First-principles data

GGA-PBE gives SnPbGe$_2$ (Pmm2) (under uniaxial strain of +0.8% in the [001] direction) a maximum first-shell bond length around tin of 2.922 Å and an average strain perpendicular to the loading direction of -0.253 %.
LDA predicts that As$_2$Se$_3$ (C2/m) has a calculated minimum direct energy gap of 0.493 eV. Measurements on As2Se3 (phase not stated) find a smallest direct gap of 2.2 eV (single crystal, optical absorption and photoconduction).